Crystal, Symmetry, Functional, Mass density [g cm⁻³], Cohesive energy [eV atom⁻¹], Electronic density of states at the Fermi level N(E_F) [per eV per atom]
Ba2Sr3Ge3, I4cm, DFT (r2SCAN), 4.47, 3.29, 0.123